First-principles data

formula	space group	functional	Sc 3d orbital occupancy per atom	DOS-weighted average of E − EF over occupied Sc 3d states [eV]	Rh 4d orbital occupancy per atom	DOS-weighted average of E − EF over occupied Rh 4d states [eV]	Zn 3d orbital occupancy per atom	DOS-weighted average of E − EF over occupied Zn 3d states [eV]
ZnRh₂Sc₃	No. 123	r²SCAN	1.9	-2.31	8.4	-2.93	9.9	-7.29